{"compound": "the reaction MoH2(EtCp)2(g) + 28/3 O3(g) → Mo(s) + 14 CO2(g) + 10 H2(g)", "method": "CCSD(T) with measured sublimation enthalpies", "reaction enthalpy ΔH at T = 298 K [eV]": -72.77}